crystal  symmetry  system  functional  remark  net moment [μB/atom]
TiAu5Zn4  No. 123  -  r²SCAN  doubtful: two programs disagree under PBEsol  0.10
MoFe4  No. 87  -  PBEsol+SOC  -  1.64
CoPtCu  P4mm  (110) surface, 3.8 Å film  GGA-PBEsol  -  0.74
(110) TiCo2Sn surface  No. 123  t_film = 8.7 Å  LDA  doubtful  0.00
FeCoSi  Pnma  -  optB86b-vdW  -  0.81
Ca6VS4O4  No. 139  -  GGA-PBEsol  -  0.07
FeCoNi  -  (001) film, film thickness ~11 Å, plane indexed on the ordered lattice, Al replacing the outermost Fe atoms  HISS  -  1.51
La2FeCoO6  R-3  -  MS1  -  0.50